Relaxed structures from a DFT study of As on Si's site at the C core of the basal 90° Shockley partial in SiC (P63mc)

They can include metastable forms and reference structures, such as a clean host or a free molecule. Learned potentials proposed many of the starting structures, and made any amorphous part.

The defect in the dipole's cell (AsC448Si447, charge +1), relaxed in r2SCAN:
896
Lattice="19.5304 -20.1947 -1.4829 17.7455 20.1947 1.5496 0 0 12.3107" pbc="T T T"
C 7.008 -2.982 -0.085
Si 5.328 -2.257 -0.104
C 19.104 -17.97 -0.037
Si 20.9 -17.345 -0.037
C 20.984 -15.451 -0.012
C 15.689 -15.424 -0.016
Si 17.462 -14.802 -0.01
Si 22.774 -14.825 -0.005
C 17.5 -12.908 0.012
C 22.815 -12.921 0.022
Si 15.737 -12.277 0.014
Si 21.041 -12.286 0.02
Si 26.387 -12.311 0.045
C 10.428 -10.416 0.024
C 15.736 -10.397 0.033
C 21.052 -10.391 0.04
Si 13.964 -9.781 0.033
Si 19.273 -9.76 0.041
Si 24.619 -9.746 0.049
C 8.647 -7.952 0.006
Si 10.419 -7.362 0.038
C 31.812 -5.316 0.026
Si 6.93 -4.858 -0.033
Si 28.179 -4.574 0.036
C 33.736 -2.811 -0.009
C 28.169 -2.601 0.001
Si 31.967 -2.149 -0.024
C 26.399 -10.396 0.051
C 13.942 -7.901 0.052
C 19.251 -7.863 0.061
C 24.616 -7.83 0.065
C 29.973 -7.824 0.051
Si 15.698 -7.262 0.061
Si 21.023 -7.231 0.067
Si 26.399 -7.176 0.066
C 10.412 -5.508 0.063
C 15.645 -5.376 0.086
C 20.968 -5.339 0.089
C 26.383 -5.255 0.081
Si 12.14 -4.829 0.085
Si 17.395 -4.729 0.092
Si 22.738 -4.693 0.096
C 12.084 -2.934 0.133
C 17.278 -2.835 0.116
C 22.621 -2.799 0.126
Si 15.488 -2.222 0.124
Si 20.795 -2.187 0.12
Si 26.225 -2.075 0.133
C 20.577 -0.303 0.14
Si 18.774 0.324 0.13
Si 10.32 -2.435 0.154
C 15.26 -0.334 0.153
Si 13.452 0.29 0.174
Si 24.048 0.37 0.196
C 25.842 -0.22 0.301
C 9.861 -0.577 0.443
C 8.302 -0.565 1.093
C 29.621 -0.194 1.302
C 4.435 -2.876 1.447
Si 7.88 -2.402 1.442
Si 2.71 -2.215 1.449
C 2.931 -0.318 1.41
Si 4.753 0.293 1.363
Si 31.412 0.386 1.423
C 4.938 2.183 1.428
Si 6.772 2.773 1.436
Si 18.244 -17.332 1.504
C 23.657 -15.471 1.53
C 18.329 -15.441 1.525
Si 14.833 -14.777 1.527
Si 20.109 -14.812 1.53
C 14.857 -12.894 1.549
Si 7.765 -7.355 1.538
C 7.778 -5.496 1.522
C 30.999 -2.758 1.528
Si 34.669 -2.185 1.523
Si 29.209 -2.05 1.499
C 34.881 -0.291 1.486
Si 36.683 0.334 1.498
C 31.587 2.275 1.497
Si 33.36 2.882 1.51
Si 28.167 3.02 1.525
C 6.82 4.677 1.493
C 28.179 4.869 1.54
Si 29.949 5.45 1.538
Si 10.429 10.441 1.543
C 15.799 12.31 1.529
C 21.098 12.283 1.534
Si 17.583 12.932 1.527
Si 22.869 12.884 1.535
Si 12.242 12.977 1.528
C 17.643 14.825 1.505
C 22.906 14.762 1.511
Si 14.098 15.486 1.502
Si 19.433 15.451 1.5
C 19.554 17.349 1.468
Si 17.809 17.996 1.468
C 20.152 -12.913 1.554
C 25.488 -12.944 1.576
Si 13.092 -12.273 1.551
Si 18.383 -12.283 1.555
Si 23.711 -12.293 1.566
C 13.088 -10.406 1.568
C 18.389 -10.394 1.575
C 23.725 -10.389 1.583
Si 11.313 -9.809 1.566
Si 16.614 -9.766 1.576
Si 21.942 -9.754 1.583
Si 27.291 -9.744 1.594
C 11.302 -7.945 1.578
C 16.589 -7.875 1.597
C 21.928 -7.85 1.602
C 27.296 -7.818 1.601
Si 13.055 -7.303 1.593
Si 18.353 -7.244 1.603
Si 23.707 -7.209 1.607
Si 29.079 -7.168 1.589
C 13.02 -5.425 1.621
C 18.295 -5.355 1.626
C 23.665 -5.31 1.628
C 29.092 -5.235 1.576
Si 9.539 -4.928 1.603
Si 14.757 -4.76 1.63
Si 20.055 -4.714 1.632
Si 30.924 -4.658 1.562
Si 25.446 -4.645 1.631
C 10.515 2.138 1.646
C 21.249 2.23 1.647
C 26.431 2.39 1.639
Si 12.335 2.795 1.647
Si 17.707 2.84 1.641
Si 22.988 2.877 1.646
C 12.24 4.681 1.604
C 17.616 4.727 1.612
C 22.921 4.761 1.611
Si 8.622 5.294 1.559
Si 14.028 5.341 1.603
Si 19.382 5.366 1.608
Si 24.664 5.431 1.596
C 8.636 7.22 1.554
C 13.993 7.243 1.578
C 19.339 7.258 1.583
C 24.643 7.301 1.578
C 29.954 7.32 1.559
Si 12.205 7.869 1.569
Si 17.56 7.881 1.579
Si 22.869 7.894 1.58
Si 28.18 7.92 1.563
C 12.206 9.779 1.55
C 17.55 9.772 1.557
C 22.856 9.766 1.563
Si 15.777 10.409 1.551
Si 21.088 10.396 1.556
Si 26.397 10.378 1.566
C 9.554 -3.089 1.668
C 14.657 -2.862 1.663
C 19.934 -2.821 1.656
C 25.351 -2.745 1.669
Si 12.879 -2.293 1.682
Si 18.129 -2.202 1.657
Si 23.488 -2.156 1.67
C 17.922 -0.316 1.671
C 23.219 -0.279 1.721
Si 16.115 0.312 1.683
Si 21.42 0.339 1.683
C 15.94 2.203 1.65
C 12.634 -0.387 1.764
As 10.725 0.193 1.908
Si 26.624 0.544 1.883
Si 7.471 0.208 2.748
Si 28.833 0.548 2.805
C 5.618 -0.362 2.874
C 19.104 -17.97 3.041
Si 20.9 -17.345 3.041
Si 6.93 -4.86 3.046
C 7.008 -2.983 2.994
Si 5.327 -2.258 2.974
C 32.238 -0.262 2.976
Si 2.071 0.322 2.957
Si 34.036 0.349 3.02
C 7.684 2.104 2.965
C 2.241 2.213 2.98
C 34.206 2.24 3.046
C 29.009 2.395 3.042
Si 4.052 2.828 2.975
Si 30.767 2.943 3.043
Si 5.927 5.336 3.033
C 14.975 14.841 3.044
C 20.288 14.807 3.044
Si 22.067 15.419 3.041
Si 16.777 15.466 3.039
C 16.895 17.363 3.013
C 20.984 -15.451 3.065
C 15.689 -15.424 3.062
Si 17.462 -14.802 3.068
Si 22.774 -14.825 3.073
C 17.5 -12.908 3.09
C 22.815 -12.921 3.099
Si 15.737 -12.277 3.091
Si 21.041 -12.286 3.098
Si 26.387 -12.311 3.123
C 10.428 -10.416 3.102
C 15.736 -10.397 3.111
C 21.052 -10.391 3.118
C 26.399 -10.395 3.129
Si 13.964 -9.781 3.111
Si 19.273 -9.76 3.119
Si 24.619 -9.746 3.127
C 8.647 -7.952 3.084
C 13.942 -7.901 3.13
C 19.251 -7.863 3.139
C 24.616 -7.83 3.143
C 29.973 -7.824 3.129
Si 10.419 -7.362 3.117
Si 15.698 -7.262 3.139
Si 21.023 -7.231 3.145
Si 26.399 -7.176 3.144
C 10.411 -5.509 3.142
C 31.812 -5.316 3.104
Si 28.179 -4.574 3.114
C 33.736 -2.811 3.068
C 28.169 -2.601 3.079
Si 31.967 -2.149 3.053
C 9.528 4.632 3.117
C 14.937 4.712 3.149
C 25.545 4.832 3.136
C 30.812 4.817 3.071
Si 11.323 5.305 3.135
Si 16.714 5.356 3.145
Si 22.032 5.382 3.146
Si 27.301 5.466 3.091
C 11.31 7.222 3.11
C 16.671 7.253 3.121
C 21.995 7.267 3.122
C 27.295 7.327 3.1
Si 9.53 7.87 3.094
Si 14.886 7.876 3.115
Si 20.22 7.884 3.119
Si 25.52 7.911 3.113
C 9.537 9.79 3.083
C 14.882 9.774 3.093
C 20.207 9.767 3.098
C 25.51 9.773 3.106
Si 13.105 10.419 3.086
Si 18.438 10.404 3.092
Si 23.737 10.384 3.099
C 13.126 12.33 3.069
C 18.457 12.3 3.069
C 23.738 12.258 3.079
Si 14.919 12.946 3.065
Si 20.232 12.917 3.068
C 15.646 -5.376 3.165
C 20.968 -5.339 3.166
C 26.383 -5.255 3.159
Si 12.141 -4.831 3.165
Si 17.395 -4.73 3.17
Si 22.738 -4.693 3.174
C 12.085 -2.937 3.213
C 17.279 -2.835 3.194
C 22.621 -2.799 3.204
Si 10.318 -2.453 3.243
Si 15.488 -2.222 3.207
Si 20.795 -2.187 3.198
Si 26.225 -2.075 3.21
C 15.262 -0.334 3.232
C 20.577 -0.304 3.218
Si 18.774 0.323 3.208
C 13.248 2.172 3.199
C 18.606 2.215 3.184
C 23.867 2.26 3.191
Si 9.528 2.715 3.157
Si 15.03 2.824 3.185
Si 20.36 2.852 3.181
Si 25.571 2.97 3.175
C 20.276 4.738 3.151
Si 13.455 0.287 3.297
Si 24.048 0.37 3.274
C 25.841 -0.22 3.379
C 9.874 -0.624 3.603
C 8.307 -0.563 4.171
C 29.621 -0.194 4.379
Si 4.754 0.293 4.444
C 4.436 -2.876 4.525
Si 7.881 -2.403 4.521
Si 2.71 -2.215 4.527
C 2.931 -0.318 4.487
Si 31.411 0.386 4.501
C 4.938 2.183 4.505
Si 6.771 2.771 4.517
C 19.554 17.349 4.546
Si 17.809 17.996 4.546
C 18.007 19.892 4.519
Si 18.244 -17.332 4.582
C 23.657 -15.471 4.607
C 18.329 -15.441 4.603
Si 14.833 -14.777 4.605
Si 20.109 -14.812 4.608
C 14.857 -12.894 4.627
C 20.152 -12.913 4.632
Si 13.092 -12.273 4.629
Si 18.383 -12.283 4.633
Si 23.711 -12.293 4.644
C 13.088 -10.406 4.646
Si 11.313 -9.809 4.644
Si 7.764 -7.356 4.617
C 7.777 -5.497 4.6
Si 30.924 -4.658 4.64
C 30.999 -2.758 4.606
Si 34.669 -2.185 4.601
Si 29.209 -2.05 4.577
C 34.881 -0.291 4.564
Si 36.683 0.334 4.576
C 31.587 2.275 4.574
Si 33.36 2.882 4.587
Si 28.167 3.02 4.602
C 6.82 4.677 4.57
C 28.179 4.869 4.618
Si 8.623 5.294 4.641
Si 29.949 5.45 4.616
C 8.636 7.221 4.632
C 29.954 7.32 4.636
Si 12.205 7.868 4.648
Si 28.18 7.92 4.64
C 12.206 9.779 4.628
C 17.55 9.771 4.635
C 22.856 9.766 4.64
Si 10.429 10.441 4.621
Si 15.776 10.409 4.628
Si 21.088 10.396 4.634
Si 26.397 10.377 4.644
C 15.799 12.31 4.607
C 21.098 12.283 4.611
Si 17.583 12.932 4.604
Si 22.869 12.884 4.613
Si 12.242 12.977 4.605
C 17.643 14.825 4.582
C 22.906 14.762 4.589
Si 14.098 15.486 4.579
Si 19.433 15.451 4.577
C 25.488 -12.945 4.654
C 18.389 -10.394 4.653
C 23.725 -10.389 4.661
Si 16.614 -9.766 4.654
Si 21.942 -9.754 4.661
Si 27.291 -9.745 4.672
C 11.302 -7.946 4.656
C 16.589 -7.875 4.675
C 21.928 -7.85 4.68
C 27.296 -7.818 4.679
Si 13.055 -7.303 4.672
Si 18.353 -7.244 4.681
Si 23.707 -7.209 4.685
Si 29.079 -7.168 4.667
C 13.02 -5.426 4.7
C 18.295 -5.355 4.704
C 23.665 -5.31 4.706
C 29.092 -5.235 4.654
Si 9.538 -4.93 4.686
Si 14.755 -4.756 4.709
Si 20.055 -4.714 4.71
Si 25.446 -4.645 4.709
C 14.652 -2.86 4.74
C 19.935 -2.821 4.734
C 25.351 -2.745 4.746
Si 18.129 -2.202 4.735
Si 23.488 -2.156 4.747
C 17.922 -0.316 4.749
C 10.509 2.08 4.721
C 15.94 2.202 4.729
C 21.249 2.229 4.725
C 26.431 2.39 4.716
Si 12.307 2.776 4.726
Si 17.706 2.839 4.719
Si 22.988 2.877 4.724
C 12.237 4.673 4.681
C 17.615 4.727 4.689
C 22.921 4.761 4.689
Si 14.024 5.335 4.682
Si 19.381 5.366 4.686
Si 24.664 5.431 4.674
C 13.992 7.24 4.656
C 19.339 7.258 4.661
C 24.643 7.301 4.656
Si 17.56 7.881 4.657
Si 22.869 7.893 4.657
C 9.55 -3.096 4.754
Si 12.872 -2.265 4.764
C 12.578 -0.378 4.841
C 23.219 -0.279 4.799
Si 16.116 0.31 4.764
Si 21.42 0.338 4.761
Si 10.717 0.192 5.004
Si 26.624 0.544 4.961
Si 7.485 0.21 5.83
Si 28.833 0.549 5.883
C 5.62 -0.36 5.952
Si 2.071 0.321 6.035
C 7.684 2.105 6.044
C 19.104 -17.97 6.118
Si 20.9 -17.345 6.118
C 20.984 -15.451 6.143
C 15.689 -15.424 6.14
Si 17.462 -14.802 6.145
Si 6.931 -4.857 6.124
C 7.008 -2.98 6.073
C 33.736 -2.811 6.146
Si 5.328 -2.255 6.053
Si 31.967 -2.149 6.131
C 32.238 -0.262 6.053
Si 34.036 0.349 6.098
C 2.241 2.213 6.058
C 34.206 2.24 6.124
C 29.009 2.395 6.119
Si 4.052 2.828 6.053
Si 30.768 2.943 6.121
C 30.812 4.817 6.149
Si 5.927 5.335 6.111
C 13.126 12.329 6.147
C 18.457 12.3 6.147
Si 14.919 12.946 6.143
Si 20.232 12.917 6.146
C 14.975 14.841 6.122
C 20.288 14.807 6.122
Si 22.067 15.42 6.119
Si 16.777 15.466 6.117
C 16.895 17.363 6.091
Si 22.774 -14.825 6.15
C 17.5 -12.908 6.168
C 22.815 -12.921 6.177
Si 15.737 -12.277 6.169
Si 21.041 -12.286 6.175
Si 26.388 -12.311 6.2
C 10.429 -10.416 6.18
C 15.736 -10.397 6.189
C 21.052 -10.391 6.195
C 26.399 -10.396 6.207
Si 13.964 -9.781 6.189
Si 19.273 -9.76 6.196
Si 24.619 -9.746 6.204
C 8.647 -7.952 6.162
C 13.942 -7.901 6.208
C 19.251 -7.863 6.217
C 24.616 -7.83 6.22
C 29.973 -7.824 6.207
Si 10.42 -7.362 6.195
Si 15.698 -7.261 6.217
Si 21.023 -7.231 6.222
Si 26.399 -7.176 6.222
C 10.412 -5.511 6.221
C 15.645 -5.375 6.242
C 20.968 -5.339 6.244
C 26.383 -5.255 6.236
C 31.812 -5.316 6.182
Si 12.14 -4.824 6.242
Si 17.394 -4.729 6.248
Si 28.179 -4.574 6.191
C 28.169 -2.601 6.156
Si 9.54 2.696 6.217
C 9.528 4.626 6.194
C 14.936 4.711 6.226
C 20.276 4.738 6.229
C 25.545 4.832 6.214
Si 11.321 5.301 6.211
Si 16.712 5.355 6.223
Si 22.032 5.382 6.223
Si 27.301 5.466 6.168
C 11.31 7.221 6.188
C 16.671 7.252 6.198
C 21.995 7.267 6.2
C 27.295 7.327 6.178
Si 9.531 7.869 6.172
Si 14.886 7.875 6.192
Si 20.22 7.884 6.197
Si 25.52 7.911 6.19
C 9.537 9.79 6.16
C 14.882 9.773 6.171
C 20.207 9.767 6.176
C 25.51 9.773 6.184
Si 13.105 10.419 6.164
Si 18.438 10.404 6.17
Si 23.737 10.384 6.177
C 23.738 12.258 6.157
Si 22.738 -4.693 6.251
C 12.084 -2.936 6.289
C 17.278 -2.835 6.272
C 22.621 -2.799 6.282
Si 10.321 -2.415 6.319
Si 15.485 -2.221 6.282
Si 20.795 -2.187 6.276
Si 26.225 -2.075 6.288
C 15.256 -0.334 6.309
C 20.577 -0.304 6.295
Si 18.773 0.323 6.286
C 13.245 2.17 6.276
C 18.606 2.215 6.262
C 23.867 2.26 6.269
Si 15.023 2.821 6.262
Si 20.359 2.852 6.258
Si 25.571 2.97 6.253
Si 13.434 0.28 6.357
Si 24.048 0.37 6.352
C 25.842 -0.22 6.457
C 9.896 -0.578 6.614
C 8.311 -0.56 7.254
C 29.621 -0.194 7.457
Si 4.756 0.293 7.52
C 4.436 -2.876 7.603
Si 7.887 -2.394 7.598
Si 2.71 -2.214 7.605
C 2.932 -0.318 7.565
C 34.88 -0.291 7.642
Si 31.411 0.386 7.579
C 4.938 2.184 7.583
Si 6.773 2.771 7.592
C 6.82 4.677 7.648
C 19.554 17.349 7.623
Si 17.809 17.996 7.624
C 18.007 19.892 7.597
Si 18.244 -17.332 7.66
C 23.657 -15.471 7.685
C 18.329 -15.441 7.681
Si 14.833 -14.777 7.682
Si 20.109 -14.812 7.686
C 14.857 -12.894 7.704
C 20.152 -12.913 7.71
C 25.488 -12.944 7.731
Si 13.092 -12.273 7.706
Si 18.383 -12.283 7.711
Si 23.711 -12.293 7.722
C 13.088 -10.406 7.724
C 18.389 -10.394 7.731
C 23.725 -10.389 7.739
Si 11.313 -9.809 7.722
Si 16.614 -9.766 7.732
Si 21.942 -9.754 7.739
Si 27.291 -9.745 7.749
C 11.302 -7.946 7.734
Si 7.765 -7.354 7.694
Si 13.054 -7.301 7.749
Si 29.079 -7.168 7.745
C 7.778 -5.495 7.677
C 29.092 -5.235 7.732
Si 30.924 -4.658 7.718
C 30.999 -2.758 7.684
Si 34.669 -2.185 7.679
Si 29.209 -2.05 7.655
Si 36.683 0.334 7.653
C 31.587 2.275 7.652
Si 33.36 2.882 7.665
Si 28.167 3.02 7.68
C 28.179 4.869 7.696
Si 8.624 5.291 7.714
Si 29.949 5.45 7.693
C 8.636 7.22 7.709
C 13.992 7.24 7.734
C 19.339 7.258 7.739
C 24.643 7.301 7.733
C 29.954 7.32 7.714
Si 12.205 7.868 7.724
Si 17.559 7.881 7.734
Si 22.869 7.893 7.735
Si 28.18 7.92 7.718
C 12.206 9.779 7.705
C 17.55 9.771 7.712
C 22.856 9.766 7.718
Si 10.429 10.441 7.698
Si 15.776 10.409 7.706
Si 21.088 10.396 7.711
Si 26.397 10.378 7.722
C 15.799 12.31 7.685
C 21.098 12.283 7.689
Si 17.583 12.932 7.682
Si 22.869 12.884 7.691
Si 12.242 12.977 7.683
C 17.643 14.825 7.66
C 22.906 14.763 7.667
Si 14.098 15.486 7.657
Si 19.433 15.451 7.655
C 16.589 -7.875 7.753
C 21.928 -7.85 7.758
C 27.296 -7.818 7.757
Si 18.353 -7.244 7.759
Si 23.707 -7.209 7.763
C 13.019 -5.425 7.777
C 18.295 -5.355 7.782
C 23.665 -5.31 7.783
Si 9.54 -4.922 7.76
Si 14.754 -4.755 7.786
Si 20.055 -4.714 7.788
Si 25.446 -4.645 7.786
C 9.555 -3.089 7.826
C 14.652 -2.86 7.818
C 19.934 -2.821 7.812
C 25.351 -2.745 7.824
Si 12.87 -2.263 7.838
Si 18.128 -2.202 7.812
Si 23.488 -2.156 7.825
C 17.92 -0.316 7.826
Si 16.111 0.31 7.838
Si 21.42 0.338 7.838
C 10.51 2.084 7.801
C 15.938 2.202 7.805
C 21.249 2.229 7.802
C 26.431 2.39 7.794
Si 12.305 2.773 7.801
Si 17.704 2.839 7.796
Si 22.988 2.877 7.801
C 12.237 4.673 7.759
C 17.615 4.726 7.767
C 22.921 4.761 7.766
Si 14.023 5.335 7.758
Si 19.381 5.366 7.763
Si 24.664 5.431 7.752
C 12.577 -0.378 7.919
C 23.219 -0.279 7.877
Si 10.707 0.186 8.049
Si 26.624 0.544 8.039
Si 7.487 0.207 8.903
C 5.62 -0.36 9.03
Si 28.833 0.548 8.961
C 7.01 -2.98 9.149
Si 5.329 -2.255 9.129
C 32.238 -0.262 9.131
Si 2.071 0.322 9.112
C 7.685 2.105 9.121
C 2.241 2.213 9.135
Si 4.052 2.828 9.13
C 19.104 -17.97 9.196
Si 20.9 -17.345 9.196
C 20.984 -15.451 9.221
C 15.689 -15.424 9.217
Si 17.462 -14.802 9.223
Si 22.774 -14.825 9.228
C 17.5 -12.908 9.245
Si 15.737 -12.277 9.247
C 8.648 -7.952 9.239
Si 6.931 -4.856 9.2
C 33.736 -2.811 9.224
C 28.169 -2.601 9.234
Si 31.967 -2.149 9.209
Si 34.036 0.349 9.175
C 34.206 2.24 9.202
C 29.009 2.395 9.197
Si 30.768 2.943 9.199
C 30.812 4.817 9.227
Si 5.927 5.336 9.187
Si 27.301 5.466 9.246
Si 9.531 7.869 9.249
C 9.537 9.79 9.238
C 14.882 9.773 9.248
Si 13.105 10.419 9.241
Si 18.438 10.404 9.247
C 13.126 12.329 9.224
C 18.457 12.3 9.225
C 23.738 12.259 9.235
Si 14.919 12.946 9.22
Si 20.233 12.918 9.223
C 14.975 14.842 9.199
C 20.288 14.807 9.199
Si 22.067 15.42 9.196
Si 16.777 15.466 9.195
C 16.895 17.363 9.168
C 22.815 -12.921 9.255
Si 21.041 -12.286 9.253
Si 26.387 -12.311 9.278
C 10.428 -10.416 9.258
C 15.736 -10.397 9.266
C 21.052 -10.391 9.273
C 26.399 -10.396 9.284
Si 13.964 -9.781 9.267
Si 19.273 -9.76 9.274
Si 24.619 -9.746 9.282
C 13.942 -7.901 9.286
C 19.251 -7.863 9.294
C 24.616 -7.83 9.298
C 29.973 -7.824 9.284
Si 10.42 -7.36 9.272
Si 15.698 -7.261 9.294
Si 21.023 -7.231 9.3
Si 26.399 -7.176 9.299
C 10.412 -5.508 9.297
C 15.645 -5.375 9.32
C 20.968 -5.339 9.322
C 26.383 -5.255 9.314
C 31.812 -5.316 9.259
Si 12.139 -4.823 9.319
Si 17.394 -4.729 9.325
Si 22.738 -4.693 9.329
Si 28.179 -4.574 9.269
C 17.277 -2.835 9.35
C 18.606 2.215 9.339
C 23.867 2.26 9.347
Si 9.539 2.698 9.285
Si 15.024 2.822 9.338
Si 20.359 2.852 9.336
Si 25.571 2.97 9.331
C 9.528 4.627 9.272
C 14.936 4.711 9.304
C 20.276 4.738 9.307
C 25.545 4.832 9.291
Si 11.321 5.302 9.286
Si 16.712 5.356 9.3
Si 22.032 5.382 9.301
C 11.31 7.221 9.265
C 16.671 7.253 9.276
C 21.995 7.267 9.277
C 27.295 7.327 9.255
Si 14.886 7.876 9.269
Si 20.22 7.884 9.274
Si 25.52 7.911 9.268
C 20.207 9.767 9.254
C 25.511 9.773 9.262
Si 23.737 10.384 9.254
C 12.083 -2.934 9.367
C 22.621 -2.799 9.359
Si 10.321 -2.412 9.39
Si 15.485 -2.22 9.358
Si 20.795 -2.187 9.353
Si 26.225 -2.075 9.366
C 15.255 -0.333 9.386
C 20.576 -0.303 9.373
Si 13.433 0.282 9.426
Si 18.773 0.323 9.363
Si 24.048 0.37 9.429
C 13.246 2.172 9.353
C 25.842 -0.22 9.535
C 9.895 -0.578 9.687
C 8.308 -0.559 10.335
C 29.621 -0.194 10.535
C 2.931 -0.318 10.642
Si 4.754 0.293 10.595
Si 18.244 -17.332 10.738
C 4.436 -2.876 10.68
Si 7.883 -2.394 10.674
Si 2.71 -2.214 10.682
Si 29.209 -2.05 10.732
C 34.881 -0.291 10.72
Si 36.683 0.333 10.731
Si 31.412 0.386 10.656
C 4.937 2.184 10.66
C 31.587 2.275 10.73
Si 6.771 2.772 10.665
Si 33.36 2.882 10.743
C 6.82 4.677 10.725
C 17.643 14.825 10.738
C 22.907 14.763 10.744
Si 14.098 15.486 10.735
Si 19.433 15.451 10.733
C 19.554 17.349 10.701
Si 17.809 17.996 10.701
C 18.007 19.892 10.674
C 23.657 -15.471 10.763
C 18.329 -15.441 10.759
Si 14.833 -14.777 10.76
Si 20.109 -14.812 10.763
C 14.857 -12.894 10.782
C 20.152 -12.913 10.787
C 25.488 -12.944 10.809
Si 13.092 -12.273 10.784
Si 18.383 -12.283 10.788
Si 23.711 -12.293 10.799
C 13.088 -10.406 10.801
C 18.389 -10.394 10.808
C 23.725 -10.389 10.816
Si 11.313 -9.809 10.799
Si 16.614 -9.766 10.809
Si 21.942 -9.754 10.816
Si 27.291 -9.744 10.827
C 11.302 -7.945 10.811
C 16.589 -7.875 10.83
C 21.928 -7.85 10.835
C 27.296 -7.818 10.834
Si 7.765 -7.354 10.771
Si 13.055 -7.302 10.826
Si 18.353 -7.244 10.836
Si 23.707 -7.209 10.84
Si 29.079 -7.168 10.822
C 7.778 -5.495 10.754
C 29.092 -5.235 10.809
Si 9.539 -4.923 10.836
Si 30.924 -4.658 10.795
C 30.999 -2.758 10.761
Si 34.669 -2.185 10.756
Si 28.167 3.02 10.758
C 12.238 4.675 10.836
C 17.615 4.727 10.844
C 22.921 4.761 10.844
C 28.179 4.869 10.774
Si 8.623 5.293 10.789
Si 14.024 5.337 10.835
Si 19.382 5.366 10.84
Si 24.664 5.431 10.829
Si 29.949 5.45 10.771
C 8.636 7.221 10.787
C 13.992 7.241 10.812
C 19.339 7.258 10.816
C 24.643 7.301 10.811
C 29.954 7.32 10.792
Si 12.205 7.868 10.801
Si 17.56 7.881 10.811
Si 22.869 7.894 10.813
Si 28.18 7.92 10.796
C 12.206 9.779 10.783
C 17.55 9.772 10.79
C 22.856 9.766 10.796
Si 10.429 10.441 10.776
Si 15.776 10.409 10.783
Si 21.088 10.396 10.789
Si 26.397 10.378 10.799
C 15.799 12.31 10.762
C 21.099 12.283 10.767
Si 17.583 12.932 10.76
Si 22.87 12.885 10.768
Si 12.242 12.977 10.761
C 13.02 -5.425 10.853
C 18.295 -5.355 10.859
C 23.665 -5.31 10.861
Si 14.754 -4.755 10.863
Si 20.055 -4.714 10.865
Si 25.446 -4.645 10.864
C 9.554 -3.086 10.901
C 14.652 -2.859 10.896
C 19.934 -2.821 10.889
C 25.351 -2.745 10.902
Si 12.872 -2.264 10.912
Si 18.129 -2.202 10.889
Si 23.488 -2.156 10.903
C 17.921 -0.316 10.904
Si 16.114 0.311 10.912
Si 21.42 0.339 10.916
C 10.512 2.088 10.877
C 15.94 2.202 10.883
C 21.249 2.23 10.88
C 26.431 2.39 10.872
Si 12.308 2.779 10.875
Si 17.706 2.839 10.873
Si 22.988 2.877 10.879
C 12.577 -0.376 10.997
C 23.219 -0.279 10.955
Si 10.715 0.198 11.099
Si 26.624 0.544 11.116
Si 7.477 0.209 11.974
Si 28.833 0.549 12.038
C 5.618 -0.361 12.107
C 32.238 -0.262 12.209
Si 2.071 0.321 12.19
C 7.682 2.106 12.198
C 2.241 2.213 12.213
Si 4.052 2.828 12.207
C 16.895 17.363 12.246
Si 34.036 0.349 12.253
C 34.206 2.24 12.279
C 29.009 2.395 12.275
Si 9.526 2.708 12.343
Si 30.767 2.943 12.276
C 30.812 4.817 12.304
Si 5.927 5.336 12.265
Si 27.301 5.466 12.324
C 11.31 7.222 12.343
C 27.295 7.327 12.333
Si 9.53 7.87 12.327
Si 14.887 7.877 12.347
Si 25.52 7.911 12.346
C 9.537 9.79 12.316
C 14.882 9.774 12.326
C 20.207 9.767 12.331
C 25.511 9.773 12.339
Si 13.105 10.419 12.319
Si 18.438 10.404 12.325
Si 23.737 10.384 12.332
C 13.126 12.33 12.302
C 18.457 12.3 12.302
C 23.738 12.259 12.312
Si 14.919 12.946 12.298
Si 20.233 12.918 12.301
C 14.975 14.842 12.277
C 20.288 14.807 12.277
Si 22.067 15.42 12.273
Si 16.777 15.466 12.272
C 13.249 2.174 12.43
C 18.606 2.215 12.417
C 23.867 2.26 12.424
Si 15.03 2.825 12.415
Si 20.36 2.852 12.413
Si 25.571 2.97 12.408
C 9.528 4.629 12.35
C 14.937 4.713 12.381
C 20.276 4.738 12.384
C 25.545 4.832 12.369
Si 11.322 5.304 12.363
Si 16.714 5.357 12.378
Si 22.032 5.382 12.379
C 16.672 7.253 12.354
C 21.996 7.268 12.355
Si 20.22 7.884 12.352
C 18.007 19.892 13.752
